r2SCAN-D4/SMD//B3LYP-D4 run on the aqueous cleavage of the Zr-N bond of ZrF3-NHZr(OH)3 (a cluster model of the oxidised surface of a nitride of Zr) by HF2⁻, 3 further explicit waters, etchant at 1 mol/L, an alternative to the lowest path found, a path on which the metal first binds the new group (remark: this method missed its lab check; the metal has fewer neighbors than in many solids, so may react far more easily than its film; the metal may hold too few waters; ωB97M-V's barriers on metals are below measured ones; forms with a further bridge, which can be much lower, were left out) finished: ΔG‡ at 25 °C (maximum rise in G from the reactants or any prior minimum) = 88.8 kJ/mol
ωB97M-V/C-PCM//B3LYP-D4 run on aqueous-phase attack of the OH⁻ ion that cleaves the Si–N bond of Si(NH₂)F₂-NH₂ (a cluster representing silicon nitride), plus 3 explicit H2O, etchant conc. 1 M, proceeding associatively (remark: this method missed its lab check; ωB97M-V's Si-N barriers are far below those from measured etch rates) finished: ΔG‡ at 25 °C (maximum rise in G from the reactants or any prior minimum) = 41.6 kJ/mol, common logarithm of the transition-state theory (TST) rate per bond per second in 1 molar etchant at 25 °C = 5.5
PBE0-D3(BJ)/SMD//B3LYP-D4 run on aqueous cleavage of the Si-Si bond of SiH(OSiH3)2-SiH3 (a cluster model of silicon's native oxide) by F⁻, associative alternative to the lowest reaction path identified, at 1 M etchant with 3 more explicit waters (remark: this method missed its lab check; rough, as a constrained structure stands in for a saddle) finished: ΔG‡ at 25 °C (maximum rise in G from the reactants or any prior minimum) = 62.3 kJ/mol
r2SCAN-D4/SMD//B3LYP-D4 run on aqueous-phase Zr–O bond scission by HF + H₃O⁺ in the ZrO₂ model cluster ZrF₃-OZr(OH)₃, with 3 extra explicit solvent waters and 1 molar etchant (already assembled), an alternative to the lowest-lying pathway found, new ligand first attaches to the metal center (remark: this method missed its lab check; the metal has fewer neighbors than in many solids, so may react far more easily than its film; the metal may hold too few waters; ωB97M-V's barriers on metals are below measured ones; forms with a further bridge, which can be much lower, were left out) finished: ΔG‡ at 25 °C (maximum rise in G from the reactants or any prior minimum) = 54.3 kJ/mol
r2SCAN-D4/SMD//B3LYP-D4 run on aqueous cleavage of the Si-O bond of Si(OSiH3)2(CH3)-OSiH3 (a cluster model of a low-k organosilicate) by HO2⁻ (keeping its O-O bond), plus 3 explicit H2O, etchant conc. 1 M, proceeding associatively (remark: this method missed its lab check) finished: ΔG‡ at 25 °C (maximum rise in G from the reactants or any prior minimum) = 54.1 kJ/mol, common logarithm of the transition-state theory (TST) rate per bond per second in 1 molar etchant at 25 °C = 3.3
ωB97M-V/C-PCM//B3LYP-D4 run on aqueous Ge–Si oxidation reaction between H₂O₂ and the Ge(SiH₃)₃–SiH₃ molecular cluster model of SiGe, 3 additional explicit water molecules, 1 M etchant, single-step oxidation (remark: this method missed its lab check; ωB97M-V's barriers for Ge and SiGe are far above those from measured etch rates) finished: ΔG‡ at 25 °C (maximum rise in G from the reactants or any prior minimum) = 136.7 kJ/mol, common logarithm of the transition-state theory (TST) rate per bond per second in 1 molar etchant at 25 °C = -11.2
PBE0-D3(BJ)/SMD//B3LYP-D4 run on aqueous-phase Si-N cleavage by HF + HCl in Si(NHSiH₃)₂(OH)-NHSiH₃ (SiN cluster model), associative reaction path, 1 M etchant as a preformed complex, 3 added explicit waters (remark: this method missed its lab check; ωB97M-V's Si-N barriers are far below those from measured etch rates) finished: ΔG‡ at 25 °C (maximum rise in G from the reactants or any prior minimum) = 40.3 kJ/mol, log₁₀(k_TST/s⁻¹) per bond (25 °C, [preassociated etchant] = 1 M) = 5.7
ωB97M-V/C-PCM//B3LYP-D4 run on Si etch reaction in which HF₂⁻(aq) accompanied by NH₄⁺(aq) cleaves the Si-Si bond of the model cluster Si(SiH₃)F₂-SiH₃, associative reaction path, 1 M etchant as a preformed complex, 3 added explicit waters (remark: this method missed its lab check; rough, as its top isn't a saddle; B3LYP-D4 and ωB97M-V disagree, so the saddle may be misplaced) finished: ΔG‡ at 25 °C (maximum rise in G from the reactants or any prior minimum) = 70.4 kJ/mol, log₁₀(k_TST/s⁻¹) per bond (25 °C, [preassociated etchant] = 1 M) = 0.5
ωB97M-V/C-PCM//B3LYP-D4 run on aqueous cleavage of the Si-N bond of Si(NHSiH3)3-NH2 (a cluster model of silicon nitride) by H2O2 (keeping its O-O bond), plus 3 explicit H2O, etchant conc. 1 M, proceeding associatively (remark: this method missed its lab check; ωB97M-V's Si-N barriers are far below those from measured etch rates) finished: ΔG‡ at 25 °C (maximum rise in G from the reactants or any prior minimum) = 60.1 kJ/mol, common logarithm of the transition-state theory (TST) rate per bond per second in 1 molar etchant at 25 °C = 2.3
r2SCAN-D4/SMD//B3LYP-D4 run on aqueous cleavage of the Si-N bond of Si(OSi(OH)3)(OH)2-NHSiH3 (a cluster model of nitride with silica on it) by water, 3 additional explicit water molecules, pure water, associative mechanism (remark: this method missed its lab check; ωB97M-V's Si-N barriers are far below those from measured etch rates) finished: ΔG‡ at 25 °C (maximum rise in G from the reactants or any prior minimum) = 69.9 kJ/mol, log10(k_Eyring/s⁻¹) per bond at 25 °C in pure water = 0.5
PBE0-D3(BJ)/SMD//B3LYP-D4 run on etch reaction of Si(OH)₃-SiH₃ with NH₄⁺/F⁻ (silicon cluster model, Si-Si bond breaking, aqueous), associative alternative to the most favorable pathway found, 1 M etchant as a preformed complex, 3 added explicit waters (remark: this method missed its lab check) finished: ΔG‡ at 25 °C (maximum rise in G from the reactants or any prior minimum) = 61.8 kJ/mol
LC-ωPBE-D3(BJ)/SMD//B3LYP-D4 run on the aqueous oxidation of the Ga-Sb bond of Ga(OH)2(H2O)-SbH2 (a cluster model of GaSb) by H2O2, 3 further explicit waters, etchant at 1 mol/L, an alternative to the lowest path found, multistep oxidation (remark: this method missed its lab check; a closed shell was kept, though an open one is lower; the metal has fewer neighbors than in many solids, so may react far more easily than its film; the metal may hold too few waters; ωB97M-V's barriers on metals are below measured ones) finished: ΔG‡ at 25 °C (maximum rise in G from the reactants or any prior minimum) = 142.7 kJ/mol
ωB97M-V/C-PCM//B3LYP-D4 run on Si-Si cleavage by HF₂⁻(aq) in SiGe modeled as the SiH(GeH₃)₂-SiH₃ cluster, plus 3 explicit H2O, etchant conc. 1 M, proceeding associatively (remark: this method missed its lab check) finished: ΔG‡ at 25 °C (maximum rise in G from the reactants or any prior minimum) = 115.5 kJ/mol, common logarithm of the transition-state theory (TST) rate per bond per second in 1 molar etchant at 25 °C = -7.4
PBE0-D3(BJ)/SMD//B3LYP-D4 run on water-induced Si–Si bond scission in the SiH₂(OH)-SiH₃ cluster model of silicon in aqueous solution, microsolvated by 3 additional waters, in pure water, direct adduct-free channel (remark: this method missed its lab check) finished: ΔG‡ at 25 °C (maximum rise in G from the reactants or any prior minimum) = 101.2 kJ/mol, log10(k_Eyring/s⁻¹) per bond at 25 °C in pure water = -4.9
LC-ωPBE-D3(BJ)/SMD//B3LYP-D4 run on the aqueous oxidation of the Si-Si bond of SiH(SiH3)(OH)-SiH3 (a cluster model of silicon) by H2O2, 3 further explicit waters, etchant at 1 mol/L, an alternative to the lowest path found, multistep oxidation (remark: this method missed its lab check) finished: ΔG‡ at 25 °C (maximum rise in G from the reactants or any prior minimum) = 132.6 kJ/mol
r2SCAN-D4/SMD//B3LYP-D4 run on aqueous wet-etch step in which NH₃ breaks the Si-F bond of Si(SiH₃)₃-F (a cluster model for silicon previously etched with a halogen), plus 3 explicit H2O, etchant conc. 1 M, proceeding associatively (remark: this method missed its lab check) finished: ΔG‡ at 25 °C (maximum rise in G from the reactants or any prior minimum) = 76.8 kJ/mol, common logarithm of the transition-state theory (TST) rate per bond per second in 1 molar etchant at 25 °C = -0.7
ωB97M-V/C-PCM//B3LYP-D4 run on reaction of the silicon oxynitride model cluster Si(OSiH₃)(NH₂)₂-NHSiH₃ with aqueous OH⁻ to break the Si–N bond, plus 3 explicit H2O, etchant conc. 1 M, proceeding associatively (remark: this method missed its lab check; ωB97M-V's Si-N barriers are far below those from measured etch rates) finished: ΔG‡ at 25 °C (maximum rise in G from the reactants or any prior minimum) = 62.5 kJ/mol, common logarithm of the transition-state theory (TST) rate per bond per second in 1 molar etchant at 25 °C = 1.8
LC-ωPBE-D3(BJ)/SMD//B3LYP-D4 run on Si-H bond cleavage in Si(SiH₃)₃-H (Si cluster model) by aqueous NH₃, explicit solvation by 3 extra waters, 1 molar etchant, direct channel, not via an adduct (remark: this method missed its lab check) finished: ΔG‡ at 25 °C (maximum rise in G from the reactants or any prior minimum) = 159.7 kJ/mol, common logarithm of the transition-state theory (TST) rate per bond per second in 1 molar etchant at 25 °C = -15.2
LC-ωPBE-D3(BJ)/SMD//B3LYP-D4 run on the aqueous cleavage of the Si-N bond of Si(NH2)2(OH)-NHSiH3 (a cluster model of silicon nitride) by HF with H3O⁺, 3 further explicit waters, etchant at 1 mol/L, its parts already together, associative path (remark: this method missed its lab check; probably overstates the barrier, as another protonated group would leave first; ωB97M-V's Si-N barriers are far below those from measured etch rates) finished: ΔG‡ at 25 °C (maximum rise in G from the reactants or any prior minimum) = 30.8 kJ/mol, log₁₀(k_TST/s⁻¹) per bond (25 °C, [preassociated etchant] = 1 M) = 7.4
PBE0-D3(BJ)/SMD//B3LYP-D4 run on aqueous cleavage of the Ge-S bond of Ge(OH)3-SGeH3 (a cluster model of sulfur-passivated germanium) by H3PO4, plus 3 explicit H2O, etchant conc. 1 M, proceeding associatively (remark: this method missed its lab check) finished: ΔG‡ at 25 °C (maximum rise in G from the reactants or any prior minimum) = 73.9 kJ/mol, common logarithm of the transition-state theory (TST) rate per bond per second in 1 molar etchant at 25 °C = -0.2
LC-ωPBE-D3(BJ)/SMD//B3LYP-D4 run on aqueous In–Sb oxidation reaction between H₂O₂ and the In(OH)₂(H₂O)–SbH₂ molecular cluster model of InSb, 3 more waters included explicitly, 1 mol dm⁻³ etchant, oxidation proceeds stepwise (remark: this method missed its lab check; the metal has fewer neighbors than in many solids, so may react far more easily than its film; the metal may hold too few waters; ωB97M-V's barriers on metals are below measured ones) finished: ΔG‡ at 25 °C (maximum rise in G from the reactants or any prior minimum) = 143.9 kJ/mol, common logarithm of the transition-state theory (TST) rate per bond per second in 1 molar etchant at 25 °C = -12.4
r2SCAN-D4/SMD//B3LYP-D4 run on aqueous-phase splitting of the Ga(OH)₂(H₂O)-OIn(OH)₂(H₂O) cluster at its Ga-O linkage by H₃PO₄ (model for IGZO, ITO and other In, Ga, Zn or Sn oxides), 3 added explicit waters, c(etchant) = 1 mol/L, via initial addition of the new group to the metal (remark: this method missed its lab check; the metal has fewer neighbors than in many solids, so may react far more easily than its film; the metal may hold too few waters; ωB97M-V's barriers on metals are below measured ones; forms with a further bridge, which can be much lower, were left out) finished: ΔG‡ at 25 °C (maximum rise in G from the reactants or any prior minimum) = 45.3 kJ/mol, common logarithm of the transition-state theory (TST) rate per bond per second in 1 molar etchant at 25 °C = 4.9
LC-ωPBE-D3(BJ)/SMD//B3LYP-D4 run on aqueous-phase scission of the silicon–germanium bond in SiH(GeH₃)₂-GeH₃ (a molecular model for SiGe) by HF, plus 3 explicit H2O, etchant conc. 1 M, proceeding associatively (remark: this method missed its lab check; ωB97M-V's barriers for Ge and SiGe are far above those from measured etch rates) finished: ΔG‡ at 25 °C (maximum rise in G from the reactants or any prior minimum) = 122.6 kJ/mol, common logarithm of the transition-state theory (TST) rate per bond per second in 1 molar etchant at 25 °C = -8.7
DLPNO-CCSD(T)/CBS//B3LYP-D4 plus ωB97M-V/SMD solvation run on aqueous cleavage of the Si-Si bond of Si(SiH3)(PH2)(OH)-SiH3 (a cluster model of silicon with phosphorus) by F⁻, plus 3 explicit H2O, etchant conc. 1 M, proceeding associatively (remark: this method missed its lab check) finished: ΔG‡ at 25 °C (maximum rise in G from the reactants or any prior minimum) = 71.8 kJ/mol, common logarithm of the transition-state theory (TST) rate per bond per second in 1 molar etchant at 25 °C = 0.2
PBE0-D3(BJ)/SMD//B3LYP-D4 run on Si-Si dimer bond cleavage step of silicon etching by aqueous OH⁻ (modeled at SiH-Si in a cage of nine Si atoms cut from Si(100) and capped with H), 3 extra explicit H2O, [etchant] = 1 M, direct, adduct-free alternative to the lowest pathway found (remark: this method missed its lab check) finished: ΔG‡ at 25 °C (maximum rise in G from the reactants or any prior minimum) = 62.2 kJ/mol
ωB97M-V/SMD//B3LYP-D4 run on Ge-Si bond breaking by HF₂⁻(aq) in SiGe modeled as a Ge(SiH₃)F₂-SiH₃ cluster, plus 3 explicit H2O, etchant conc. 1 M, proceeding associatively (remark: this method missed its lab check; B3LYP-D4 and ωB97M-V disagree, so the saddle may be misplaced; ωB97M-V's barriers for Ge and SiGe are far above those from measured etch rates) finished: ΔG‡ at 25 °C (maximum rise in G from the reactants or any prior minimum) = 141.3 kJ/mol, common logarithm of the transition-state theory (TST) rate per bond per second in 1 molar etchant at 25 °C = -12.0, decimal logarithm of the second-order Eyring rate coefficient per bond in dm³ mol⁻¹ s⁻¹ at 25 °C and infinite dilution = -12.0
ωB97M-V/SMD//B3LYP-D4 run on the aqueous cleavage of the Si-N bond of Si(OSiH3)3-NHSiH3 (a cluster model of silicon oxynitride) by acid hydrolysis with H3O⁺, 3 further explicit waters, etchant at 1 mol/L, associative path (remark: this method missed its lab check; ωB97M-V's Si-N barriers are far below those from measured etch rates) finished: ΔG‡ at 25 °C (maximum rise in G from the reactants or any prior minimum) = 53.1 kJ/mol, common logarithm of the transition-state theory (TST) rate per bond per second in 1 molar etchant at 25 °C = 3.5, decimal logarithm of the second-order Eyring rate coefficient per bond in dm³ mol⁻¹ s⁻¹ at 25 °C and infinite dilution = 3.5
r2SCAN-D4/SMD//B3LYP-D4 run on the aqueous cleavage of the Nb-O bond of NbO(OH)2-ONbO(OH)2 (a cluster model of Nb2O5) by HF with H3O⁺, 3 further explicit waters, etchant at 1 mol/L, its parts already together, an alternative to the lowest path found, a path on which the metal first binds the new group (remark: this method missed its lab check; the metal has fewer neighbors than in many solids, so may react far more easily than its film; the metal may hold too few waters; ωB97M-V's barriers on metals are below measured ones; forms with a further bridge, which can be much lower, were left out) finished: ΔG‡ at 25 °C (maximum rise in G from the reactants or any prior minimum) = 41.8 kJ/mol
LC-ωPBE-D3(BJ)/SMD//B3LYP-D4 run on Si–H bond cleavage in the silicon cluster model Si(SiH₃)₃-H by HF₂⁻ in aqueous solution, plus 3 explicit H2O, etchant conc. 1 M, proceeding associatively (remark: this method missed its lab check) finished: ΔG‡ at 25 °C (maximum rise in G from the reactants or any prior minimum) = 89.1 kJ/mol, common logarithm of the transition-state theory (TST) rate per bond per second in 1 molar etchant at 25 °C = -2.8
r2SCAN-D4/SMD//B3LYP-D4 run on aqueous-phase scission of the germanium–tellurium bond in GeH₂(OH)-TeGeH₃ (a molecular model for GeTe) by H₃PO₄, explicit solvation by 3 extra waters, 1 molar etchant, direct channel, not via an adduct (remark: this method missed its lab check; the vibrations don't confirm a saddle) finished: ΔG‡ at 25 °C (maximum rise in G from the reactants or any prior minimum) = 68.9 kJ/mol, common logarithm of the transition-state theory (TST) rate per bond per second in 1 molar etchant at 25 °C = 0.7
LC-ωPBE-D3(BJ)/SMD//B3LYP-D4 run on the aqueous cleavage of the Si-O bond of Si(OSiH3)2Cl-OSiH3 (a cluster model of SiO2) by HF with H3O⁺, 3 further explicit waters, etchant at 1 mol/L, its parts already together, associative path (remark: this method missed its lab check) finished: ΔG‡ at 25 °C (maximum rise in G from the reactants or any prior minimum) = 74.3 kJ/mol, log₁₀(k_TST/s⁻¹) per bond (25 °C, [preassociated etchant] = 1 M) = -0.2
LC-ωPBE-D3(BJ)/SMD//B3LYP-D4 run on the aqueous cleavage of the Si-O bond of SiF-O at a corner of the cube Si8O12, whose other corners bear H (a cluster model of SiO2) by H3PO4, 3 further explicit waters, etchant at 1 mol/L, associative path (remark: this method missed its lab check) finished: ΔG‡ at 25 °C (maximum rise in G from the reactants or any prior minimum) = 69.2 kJ/mol, common logarithm of the transition-state theory (TST) rate per bond per second in 1 molar etchant at 25 °C = 0.7